Computed values

* diamond cubic Si (space group Fd-3m), Au on Si's site next to B on Si's site, charge 0, spin 1, about C1 symmetry, nucleus: Si with 3 Si at 2.34 to 2.38 Å and 1 Au at 2.48 Å, 4.06 Å from the atom with the most spin: r2SCAN on HSE06 geometries (remark: the ground state is unsure) ∫(ρ↑ − ρ↓) dV over the atom's Voronoi cell 0.200 electrons
* zinc-blende silicon carbide, silicon–carbon divacancy, 3C polytype, charge -1, spin 1/2, about Cs symmetry, nucleus: Si with 4 C at 1.88 to 1.89 Å, 4.63 Å from the atom with the most spin, mean of 2 alike: hybrid DFT (HSE06) ∫(ρ↑ − ρ↓) dV over the atom's Voronoi cell 0.006 electrons, net s-electron spin within the atom's projector augmented-wave sphere 0.001 electrons, p-projected spin magnetization within the atom's PAW sphere 0.003 electrons, N_d↑ − N_d↓ in the atom's PAW sphere 0.001 electrons
* monoclinic HfO2 (space group P21/c), vacancy of Hf, charge -3, spin 1/2, about C1 symmetry, nucleus: Hf with 7 O at 2.05 to 2.25 Å, 4.05 Å from the atom with the most spin: hybrid DFT (HSE06) (remark: this charge is never the stable one) ∫(ρ↑ − ρ↓) dV over the atom's Voronoi cell 0.006 electrons, p-projected spin magnetization within the atom's PAW sphere 0.001 electrons, N_d↑ − N_d↓ in the atom's PAW sphere 0.004 electrons
* beta-silicon nitride, carbon substituting for nitrogen next to aluminum substituting for silicon, charge +1, spin 1/2, on the N site with 3 Si at a mean 1.73 Å, about C1 symmetry, nucleus: Si with 4 N at 1.67 to 1.96 Å, 2.86 Å from the atom with the most spin: DD-PBE0 on HSE06 geometries ∫(ρ↑ − ρ↓) dV over the atom's Voronoi cell 0.018 electrons